Simulation summary

Crystal & System & Functional & Remark & Result \\
\hline
amorphous In-Ga-Zn oxide (In:Ga:Zn = 5:1:6) & Zn atom (bonded to 4 O; 3.71 Å from the defect) at two interstitial H from a split H2 (charge 0; as one H on metal and a hydroxyl; the metals nearest to either H are Zn at 1.7 Å, Zn at 1.8 Å, In at 2.7 Å, Zn at 2.7 Å and Zn at 2.7 Å) & r2SCAN meta-GGA & such values missed their lab check; a learned potential made the glass & ⁶⁷Zn quadrupole coupling constant (C_Q) 42.4 MHz; asymmetry η$_Q$ of the quadrupole coupling tensor 0.88 \\
amorphous In-Zn oxide (In:Zn = 1:2) & Zn atom (bonded to 4 O; 2.76 Å from the defect) at an O vacancy holding one H (charge +1; as H on metal; the missing O was bonded to 1 In and 3 Zn; nearest metals Zn at 1.7 Å, Zn at 2.0 Å, Zn at 2.3 Å, In at 2.8 Å and In at 3.1 Å) & HSE06 on r²SCAN geometries & such values missed their lab check; a learned potential made the glass; includes a lasting rearrangement of the glass; the sign means little, as η is near 1 & ⁶⁷Zn quadrupole coupling constant (C_Q) -13.2 MHz \\
amorphous gallium zinc oxide with an atomic Ga:Zn ratio of 1:2 & Zn atom (bonded to 4 O; 3.38 Å from the defect) at interstitial H (charge -1; as H on metal; nearest metals Zn at 1.7 Å, Ga at 1.8 Å, Ga at 2.7 Å, Zn at 2.8 Å and Zn at 3.0 Å) & HSE06 on r²SCAN geometries & such values missed their lab check; a learned potential made the glass; usually not the lowest form at this charge; includes a lasting rearrangement of the glass & ⁶⁷Zn quadrupole coupling constant (C_Q) 15.0 MHz \\
amorphous gallium zinc oxide with an atomic Ga:Zn ratio of 1:5 & Zn atom (bonded to 4 O; 2.54 Å from the defect) at interstitial H (charge -1; as a hydroxyl; nearest metals Zn at 2.5 Å, Zn at 2.5 Å, Zn at 3.3 Å, Zn at 3.4 Å and Zn at 3.6 Å) & HSE06 on r²SCAN geometries & such values missed their lab check; a learned potential made the glass; it may ionize in a larger cell; metals trap two of the electrons, and in HSE06 such forms are almost never as stable as charge +1 & ⁶⁷Zn quadrupole coupling constant (C_Q) 13.1 MHz \\
amorphous gallium zinc oxide with an atomic Ga:Zn ratio of 1:1 & Zn atom (bonded to 4 O at 1.94 to 2.01 Å) (the higher in coupling of 2 such), defect-free, quenched sample 8 & r2SCAN meta-GGA & such values missed their lab check; a learned potential made the glass & ⁶⁷Zn quadrupole coupling constant (C_Q) -8.3 MHz; asymmetry η$_Q$ of the quadrupole coupling tensor 0.87 \\
amorphous oxide with a metal composition of In:Ga:Zn = 2:1:3 & Zn atom (bonded to 5 O; 3.17 Å from the defect) at interstitial H (charge -1; as H on metal; nearest metals Ga at 1.6 Å, In at 1.9 Å, Zn at 2.7 Å, Zn at 3.0 Å and Ga at 3.2 Å) & LAK on r²SCAN geometries & such values missed their lab check; a learned potential made the glass; usually not the lowest form at this charge & ⁶⁷Zn quadrupole coupling constant (C_Q) 10.3 MHz \\
amorphous InGaZnO4 of low density (4.75 g/cm³) & Zn atom (bonded to 4 O; 3.28 Å from the defect) at an O vacancy holding two H (charge 0; as two H on metals; the missing O was bonded to 2 In, 1 Ga and 1 Zn; nearest metals In at 2.0 Å, Ga at 2.3 Å, Zn at 2.6 Å, In at 2.6 Å and Zn at 3.5 Å) & HSE06 on r²SCAN geometries & such values missed their lab check; a learned potential made the glass; includes a lasting rearrangement of the glass & ⁶⁷Zn quadrupole coupling constant (C_Q) -18.9 MHz \\
amorphous indium zinc oxide with an atomic In:Zn ratio of 1:5 & Zn atom (bonded to 4 O; 3.87 Å from the defect) at an O vacancy (charge +2; the missing O was bonded to 1 In and 3 Zn; nearest metals Zn at 2.2 Å, In at 2.3 Å, Zn at 2.3 Å, Zn at 2.5 Å and Zn at 3.3 Å) & HSE06 on r²SCAN geometries & such values missed their lab check; a learned potential made the glass & ⁶⁷Zn quadrupole coupling constant (C_Q) 24.6 MHz \\
amorphous indium zinc oxide with an atomic In:Zn ratio of 1:3 & Zn atom (neighbours O at 1.95, 1.97 and 1.97 Å; H at 1.70 Å; nearest metal Zn at 2.66 Å; 1.7 Å from the defect) at an O vacancy with one H 2.4 Å away (charge -1; as H on metal; the missing O was bonded to 1 In and 3 Zn; the metals nearest to the vacant site are In at 1.7 Å, Zn at 1.8 Å, Zn at 2.0 Å, Zn at 2.3 Å and In at 3.3 Å) & r2SCAN meta-GGA & such values missed their lab check; a learned potential made the glass; it may ionize in a larger cell; metals trap two of the electrons, and in HSE06 such forms are almost never as stable as charge +1; the sign means little, as η is near 1 & ⁶⁷Zn quadrupole coupling constant (C_Q) -13.7 MHz; asymmetry η$_Q$ of the quadrupole coupling tensor 0.90 \\
amorphous oxide with a metal composition of In:Ga:Zn = 1:3:6 & Zn atom (bonded to 4 O; 2.76 Å from the defect) at an O vacancy (charge +2; the missing O was bonded to 1 Ga and 3 Zn; nearest metals Zn at 2.0 Å, Zn at 2.5 Å, Zn at 2.8 Å, Zn at 2.8 Å and Ga at 3.0 Å) & r2SCAN meta-GGA & such values missed their lab check; a learned potential made the glass; includes a lasting rearrangement of the glass & ⁶⁷Zn quadrupole coupling constant (C_Q) 24.7 MHz; asymmetry η$_Q$ of the quadrupole coupling tensor 0.69 \\